First-principles data

Si dangling bond (backed by one Ge, one O and one Si) with Sb in place of the Si near the interface of HfO2/SiO2 on Si0.5Ge0.5(001) strained to Si, 0.6 Å inside Si0.5Ge0.5 from interface 1, the top Si0.5Ge0.5 (001) surface capped by SiO2
functional: TASK
remark: one site in one model; a metastable level in HSE06; the same calculation in HSE06 missed its lab check
thermodynamic charge transition level ε(0/-1) referenced to the Si0.5Ge0.5 valence band maximum: 0.71 eV

a Ge vacancy near the interface of SiO2 on Si0.5Ge0.5(001) strained to Si, 4.9 Å into the Si0.5Ge0.5 from interface 2, at a site bonded to 2 Ge + 2 Si
functional: HISS
remark: one site in one model; a nearby site is lower; a lower state of another sort isn't counted; the defect moves or rebonds away from this site; not converged with the cell's size; the same calculation in HSE06 missed its lab check
thermodynamic charge transition level ε(-1/-2) referenced to the Si0.5Ge0.5 valence band maximum: 0.61 eV

N on Ge's site near the interface of pseudomorphic Si0.5Ge0.5 on Si(001), Si0.5Ge0.5 side of interface 1, d = 3.1 Å
functional: HISS
remark: one site in one model; the same calculation in HSE06 missed its lab check
thermodynamic charge transition level ε(+1/0) referenced to the Si0.5Ge0.5 valence band maximum: 0.04 eV
thermodynamic charge transition level ε(0/-1) referenced to the Si0.5Ge0.5 valence band maximum: 0.58 eV